Simulation summary

- NiPd3Zn2 intermetallic (Cmmm): r2SCAN formation enthalpy -0.39 eV per atom
- Ca2Ir3Al9 intermetallic (Cmcm): r2SCAN formation enthalpy -0.81 eV per atom
- TlPbGaS3 (thallium lead gallium sulfide) (Cmcm): r2SCAN+rVV10 formation enthalpy -0.64 eV per atom
- Er2Cu2O5 (Pna21): r2SCAN formation enthalpy -2.52 eV per atom
- Sr2RhPtN (strontium rhodium platinum nitride) (P4/mmm): r2SCAN formation enthalpy -0.69 eV per atom
- K2CrS3 (potassium chromium sulfide) (C2/c): r2SCAN+rVV10 formation enthalpy -1.17 eV per atom
- KAgSeF6 (P312): r2SCAN formation enthalpy -1.90 eV per atom
- V2Ni4Pt3 intermetallic (C2/m): r2SCAN formation enthalpy -0.34 eV per atom
- Tb2Ni3B6 (terbium nickel boride) (Cmmm): r2SCAN formation enthalpy -0.61 eV per atom
- KPbMnBr5 (potassium lead manganese bromide) (C2/c): r2SCAN+U+rVV10 formation enthalpy -1.31 eV per atom
- Sc2Ir4GaSi3 (P-4m2): r2SCAN formation enthalpy -0.96 eV per atom
- La5Mg intermetallic (P-62m): r2SCAN formation enthalpy -0.01 eV per atom